First-principles data

Compound; Functional; Remark; Result
N on S's site in free-standing monolayer 2H-WS2; hybrid DFT (HSE06); "a lower bound, as the guest's own compounds aren't counted; not checked against measurements"; "neutral defect formation energy (W-rich, N from N2 gas) 0.69 eV; neutral defect formation energy (S-rich, N from N2 gas) 2.07 eV"
O_Se in free-standing monolayer 2H-WSe2 under 4% biaxial tensile strain; r²SCAN+rVV10; not checked against measurements; defect formation energy in the neutral charge state, with chemical potentials set by O2 gas and solid Se -1.11 eV
N adatom on free-standing monolayer 2H-MoS2; r²SCAN+rVV10; "the same atoms are lower as another defect; not checked against measurements"; neutral defect formation energy referenced to N2 gas 3.67 eV